We ran DD-r2SCAN on a C–Mg defect pair (Cᵢ–Mg_{Si}) in 4H-carborundum (k-type Si site, M = 0 μB (q = +2), M = 1 μB (q = +1), metastable structure at q = +1) (remark: the same atoms are lower as another defect; such values missed their lab check) and found that its emission width at 0 K (electron capture at charge +2) is 0.39 eV and its emission width at 0 K (hole capture at charge +1) is 0.40 eV.